Computed values

| crystal | space group | case | experiment | theory | remark | result |
|---|---|---|---|---|---|---|
| Al1 C1 Cr1 Ti1 | #164 | under biaxial strain of +1% in the (0001) plane | - | GGA-PBE | - | calculated band-gap energy 0.0 eV |
| Ba1 O6 Sr1 Ti2 | #8 | - | - | MACE-MPA-0 (machine-learned potential) | - | ΔE_f -3.3 eV/atom |
| 33R-SiC | R3m | -1% uniaxial strain along [1-100] | - | EDIP (force field) | - | strain energy per atom 1.260 meV per atom; applied uniaxial stress (σ > 0 for tension) -3.894 GPa |
| ZrHfSiGe | Pmmm | - | - | PW91 | doubtful: it includes the strain energy of another functional's geometry | ΔE_f -0.5 eV/atom |
| Cl3 H1 Rb4 | #139 | - | - | HSE06 hybrid DFT | - | calculated band-gap energy 4.5 eV |
| Te1 Zn1 | #180 | - | Te1 Zn1 (F-43m): Debye temperature 219.3 K (calorimetric, extrapolated to 0 K) | BLYP+D3(BJ) | - | Debye characteristic temperature from elastic data 256.0 K |
| Se2 Zr1 | #225 | - | - | r²SCAN+D3(BJ) | - | mean carrier speed at the Fermi energy 3.321 10⁵ m/s; ΔE relative to P42/nmc 67.65 meV per atom |
| Ge1 O8 Si2 Sn1 | #5 | ε_[100] = -0.8%, uniaxial | - | GGA-PBEsol | - | calculated direct gap E_g,dir 3.376 eV |